Calculations on TiVO4 (Cmmm, orthorhombic) (under biaxial strain of +0.75% in the (100) plane) with PET-OMat-S (machine-learned potential) yield a total energy per atom referenced to zero strain of 2.002 meV/atom and an avg. in-plane stress (+ = tension) of 3.995 GPa.
With PBEsol, we obtain for Li2GeWSe6 (R3, rhombohedral) a formation energy per atom of -0.45 eV/atom.
Calculations on Sr3Mg3N4 (P2/m) with PET-OMat-S (machine-learned potential) yield a formation energy per atom of -0.59 eV/atom.
With r²SCAN, we obtain for NiAl2 (Fm-3m, cubic) a mean atomic volume of 14.9 Å³/atom.
Calculations on KMgP (P4/nmm, tetragonal) with RPBE yield a formation energy per atom of -0.63 eV/atom.
With HSE06, we obtain for HfSnS3Se (P3m1) (-1.2% uniaxial strain along [1-100]) a computed E_g^dir of 2.267 eV.
With HSEsol, we obtain for Li2BiNbO6 (R-3) a computed energy band gap of 2.52 eV.
With PET-OMat-S (machine-learned potential), we obtain for LiYS2 (R-3m, rhombohedral) a bulk modulus of 48 GPa.
Calculations on L12 Au3Ni (Pm-3m, cubic) with PET-OMat-S (machine-learned potential) yield a lowest optical phonon frequency at Γ (imaginary shown as negative) of 77.91 cm-1.
With PBE, we obtain for ordered Ta2.5Nb2.5Ge3 (Cm, monoclinic) (under +3.6% shear between [010] and [100]) a mean density of states in a window of roughly ±0.4 eV centred on E_F of 0.395 states/eV per atom.
Calculations on Zr3N2O3 (Cmc21, orthorhombic) (under biaxial strain of -2.25% in the (001) plane) with PBE yield a hole effective mass (harmonic mean over directions) of 1.618 m₀, a total energy per atom referenced to zero strain of 17.01 meV/atom and an avg. in-plane stress (+ = tension) of -8.268 GPa.
Calculations on CdCl2 (R-3m, rhombohedral) (under +3% shear between [1-100] and [0001]) with rev-vdW-DF2 (remark: without LO-TO splitting) yield a maximum zone-center phonon frequency (no LO-TO splitting) of 224 cm-1.
Calculations on a 2D sheet of HfMoSe4 (lattice parameters set to VMoSe4 values) with HSE06 yield a computed energy band gap of 0.00 eV.
As measured, CoFe (phase not stated) has a density of 8031 kg/m³. With PBEsol, we obtain for CoFe (Amm2) a lattice parameter a of 3.968 Å, a unit-cell parameter b of 2.791 Å, a c lattice constant of 11.86 Å, a density ρ of 8.707 g/cm3, an average nearest-neighbour interatomic distance of 2.408 Å and a closest interatomic contact involving cobalt of 2.400 Å.
Calculations on AgO4I (I-42m, tetragonal) with vdW-DF yield a lowest optical phonon frequency at Γ (imaginary shown as negative) of 62.35 cm-1.
Calculations on LaAgZnAs2 (P3m1, trigonal) (under +1.8% shear between [1-100] and [0001]) with MACE-MPA-0 (machine-learned potential) yield a lowest optical phonon frequency at Γ (imaginary shown as negative) of 60.08 cm-1.
With AM05, we obtain for ordered Sn0.1Si0.4Ge0.5 (R3m, rhombohedral) (remark: doubtful: the gap is so narrow that the bands may be crossed or inverted) a computed E_g^dir of 0.019 eV.
Calculations on C15 NaPt2 with PBE (remark: doubtful) yield a mean density of states in a window of roughly ±0.2 eV centred on E_F of 0.406 states/eV per atom.
In the lab, unstrained AlN (adamantine, P63mc) shows a band gap of 6.2 eV (300 K). Calculations on AlN (under +3.6% shear between [0001] and [1-100]) with r2SCAN+D3(BJ)-ATM yield a computed energy band gap of 4.88 eV.
With SevenNet-l3i5+D3(BJ) (machine-learned potential), we obtain for Sc2BiAlO6 (P-6m2, hexagonal) a lowest optical phonon frequency at Γ (imaginary shown as negative) of -230.5 cm-1.
With PBE, we obtain for GeSi5 (I-4m2, tetragonal) (under biaxial strain of -1.5% in the (001) plane) a computed energy band gap of 0.42 eV.
With GFN1-xTB (tight binding), we obtain for AlGa2P2As (Imm2, orthorhombic) a mean atomic volume of 22.3 Å³/atom.
With HSE06, we obtain for pyrochlore Y2Pt2O7 a computed energy band gap of 3.29 eV.
With GFN1-xTB (tight binding), we obtain for In2GaAlP4 (P3m1) (P3m1 order with 20% unlike pairs) a mean atomic volume of 24.0 Å³/atom.